Calculated properties

Task: estimate the r²SCAN result for CsRbRuO4 (P21/m).
Answer: V_zz(Cs) 2.47 ×10²¹ V/m², Cs quadrupolar asymmetry parameter η_Q 0.52, unsigned quadrupole coupling constant (QCC) of Cs 0.205 MHz, max. NQR freq. (Cs) 0.043 MHz, V_zz(Rb) -4.80 ×10²¹ V/m² and Rb quadrupolar asymmetry parameter η_Q 0.46

Task: estimate the r²SCAN result for BaSi(AsO₄)₂ (C2/m).
Answer: V_zz(As) -6.08 ×10²¹ V/m², As quadrupolar asymmetry parameter η_Q 0.06, unsigned quadrupole coupling constant (QCC) of As 45.7 MHz and max. NQR freq. (As) 22.9 MHz

Task: estimate the r2SCAN+rVV10 result for C₁₈H₁₂N₆O₄Zn (C2).
Answer: V_zz(Zn) 2.67 ×10²¹ V/m², Zn quadrupolar asymmetry parameter η_Q 0.10, unsigned quadrupole coupling constant (QCC) of Zn 7.87 MHz and max. NQR freq. (Zn) 2.35 MHz

Task: estimate the r2SCAN+U result for Ba₂NiIr₃O₁₂ (C2/m).
Answer: V_zz(Ba) 1.34 ×10²¹ V/m², Ba quadrupolar asymmetry parameter η_Q 0.69, unsigned quadrupole coupling constant (QCC) of Ba 7.67 MHz, max. NQR freq. (Ba) 4.13 MHz, V_zz(Ni) -1.04 ×10²¹ V/m² and Ni quadrupolar asymmetry parameter η_Q 0.49

Task: estimate the r²SCAN result for RbLi₃(NO₃)₄ (R32).
Answer: V_zz(Rb) -6.12 ×10²¹ V/m², Rb quadrupolar asymmetry parameter η_Q 0.00, unsigned quadrupole coupling constant (QCC) of Rb 19.8 MHz, max. NQR freq. (Rb) 9.88 MHz, V_zz(Li) 0.044 ×10²¹ V/m² and Li quadrupolar asymmetry parameter η_Q 0.39

Task: estimate the r²SCAN result for TlAgSO₄ (P6₃).
Answer: V_zz(Tl) -5.88 ×10²¹ V/m², Tl quadrupolar asymmetry parameter η_Q 0.00, V_zz(Ag) 9.53 ×10²¹ V/m², Ag quadrupolar asymmetry parameter η_Q 0.00, V_zz(S) -0.55 ×10²¹ V/m² and S quadrupolar asymmetry parameter η_Q 0.00

Task: estimate the r²SCAN result for Sc2NiZnC (P4/mmm).
Answer: V_zz(C) -0.57 ×10²¹ V/m² and C quadrupolar asymmetry parameter η_Q 0.00

Task: estimate the r²SCAN result for Mg₂Co₃CrS₈ (R-3m).
Answer: V_zz(Mg) -0.087 ×10²¹ V/m², Mg quadrupolar asymmetry parameter η_Q 0.00, unsigned quadrupole coupling constant (QCC) of Mg 0.420 MHz, max. NQR freq. (Mg) 0.126 MHz, V_zz(Co) 1.43 ×10²¹ V/m² and Co quadrupolar asymmetry parameter η_Q 0.86

Task: estimate the r2SCAN+rVV10 result for Cs₂Ag₂PaSe₄ (C2/m).
Answer: V_zz(Cs) -6.46 ×10²¹ V/m², Cs quadrupolar asymmetry parameter η_Q 0.17, unsigned quadrupole coupling constant (QCC) of Cs 0.535 MHz, max. NQR freq. (Cs) 0.114 MHz, V_zz(Ag) -1.52 ×10²¹ V/m² and Ag quadrupolar asymmetry parameter η_Q 0.56

Q: What does r²SCAN give for Sc₆SnGe₂Te₃ (C2/m)?
A: The V_zz(Sn) is 3.42 ×10²¹ V/m², the Sn quadrupolar asymmetry parameter η_Q is 0.77, the V_zz(Ge) is 0.37 ×10²¹ V/m², the Ge quadrupolar asymmetry parameter η_Q is 0.43, the unsigned quadrupole coupling constant (QCC) of Ge is 1.76 MHz and the max. NQR freq. (Ge) is 0.289 MHz.

Task: estimate the r²SCAN result for Y₂NiGe (P2₁/m).
Answer: V_zz(Ni) 7.72 ×10²¹ V/m², Ni quadrupolar asymmetry parameter η_Q 0.11, unsigned quadrupole coupling constant (QCC) of Ni 30.2 MHz, max. NQR freq. (Ni) 15.1 MHz, V_zz(Ge) -2.39 ×10²¹ V/m² and Ge quadrupolar asymmetry parameter η_Q 0.38

Q: What does r²SCAN give for HP-LaPtSn?
A: The V_zz(La) is -4.51 ×10²¹ V/m², the La quadrupolar asymmetry parameter η_Q is 0.41, the unsigned quadrupole coupling constant (QCC) of La is 22.5 MHz, the max. NQR freq. (La) is 4.74 MHz, the V_zz(Sn) is 7.91 ×10²¹ V/m² and the Sn quadrupolar asymmetry parameter η_Q is 0.00.

Q: What does r²SCAN give for InTiSe2 (P-6m2)?
A: The V_zz(In) is 2.35 ×10²¹ V/m², the In quadrupolar asymmetry parameter η_Q is 0.00, the unsigned quadrupole coupling constant (QCC) of In is 43.9 MHz, the max. NQR freq. (In) is 7.31 MHz, the V_zz(Ti) is -3.32 ×10²¹ V/m² and the Ti quadrupolar asymmetry parameter η_Q is 0.00.

Task: estimate the r2SCAN+rVV10 result for C₃H₈CuN₂O₄ (P2₁/c).
Answer: V_zz(Cu) -7.06 ×10²¹ V/m², Cu quadrupolar asymmetry parameter η_Q 0.60, unsigned quadrupole coupling constant (QCC) of Cu 37.6 MHz and max. NQR freq. (Cu) 19.9 MHz

Task: estimate the r²SCAN result for Eu₂CmTaO₆ (P2₁/c).
Answer: V_zz(Eu) -11.6 ×10²¹ V/m², Eu quadrupolar asymmetry parameter η_Q 0.46, unsigned quadrupole coupling constant (QCC) of Eu 254 MHz, max. NQR freq. (Eu) 73.3 MHz, V_zz(Ta) -5.24 ×10²¹ V/m² and Ta quadrupolar asymmetry parameter η_Q 0.89

Task: estimate the r2SCAN+rVV10 result for C10H14Cl2N2O2Pd (P-1).
Answer: V_zz(N) 11.2 ×10²¹ V/m², N quadrupolar asymmetry parameter η_Q 0.13, unsigned quadrupole coupling constant (QCC) of N 5.52 MHz, max. NQR freq. (N) 4.32 MHz, V_zz(O) 18.2 ×10²¹ V/m² and O quadrupolar asymmetry parameter η_Q 0.37